Within r2SCAN+rVV10, a neutral vacancy on the Hf sublattice (V_Hf) in Hf2Cr3Mn in R-3m (24 atoms per supercell, pure elements as reference) is found to have a formation energy E_f of 5.39 eV. Within HSE06, a neutral vacancy on the Cu sublattice (V_Cu) (next to 4 Ag and 8 Cu) in PtAgCu6 in P4/mmm (32 atoms per supercell, pure elements as reference) (remark: doubtful: it includes the strain energy of another functional's geometry) is found to have a formation energy E_f of 0.76 eV. A neutral vacancy on the O sublattice (V_O) in ytterbium oxysulfide (Yb2O2S) in P-3m1 (30 atoms per supercell, pure elements as reference) was studied in r2SCAN (remark: doubtful), where its formation energy E_f equals 2.19 eV. A neutral vacancy on the Ni sublattice (V_Ni) (site 2 of 3) in Co5Ni3Si4 in Pm (24 atoms per supercell, pure elements as reference) was studied in PBEsol, where its formation energy E_f equals 1.29 eV. Within LDA, a neutral Ni interstitial (Ni_i) in K2PdNiH6 in P-3m1 (30 atoms per supercell, pure elements as reference) (remark: doubtful: it includes the strain energy of another functional's geometry) is found to have a formation energy E_f of 1.09 eV. Within r2SCAN, neutral interstitial H (H_i) in BaCu2GeS4 in P3121 (24 atoms per supercell, pure elements as reference) is found to have a formation energy E_f of 1.06 eV. Within PET-OMat-S (machine-learned potential), a neutral P interstitial (P_i) in In3P2Sb in P3m1 (48 atoms per supercell, pure elements as reference) is found to have a formation energy E_f of 1.99 eV. A neutral vacancy on the La sublattice (V_La) in LaNiAgSi2 in P4/nmm (30 atoms per supercell, pure elements as reference) was studied in N12 (remark: doubtful: it includes the strain energy of another functional's geometry), where its formation energy E_f equals 6.13 eV.